Simulation summary

fcc elemental lead (100) by r²SCAN => surface energy 0.31 J/m²; vs measured: Pb (Fm-3m): mean surface energy = 0.56 J/m² (generally measured just below the melting point)
triclinic Ag16Ta15MoO48 (1-10) (P1) by r²SCAN (remark: may be polar) => surface energy 1.16 J/m²
monoclinic Sr4FeO6 (100) (C2/c) by r²SCAN => surface energy 0.86 J/m²
PdZnIn (Pnma), (100) surface by r²SCAN => surface energy 1.08 J/m²
cubic MgCr2Se4 (100) (Fd-3m) by r²SCAN => surface energy 0.65 J/m²
Mo3Se4 (R-3), (3-1-21) surface by r2SCAN+rVV10 => surface energy 0.61 J/m²
monoclinic sodium ditellurite (10-1) (C2/c) by r²SCAN => surface energy 0.25 J/m²
rhombohedral Li8In3 (01-18) (R-3m) by r²SCAN => surface energy 0.68 J/m²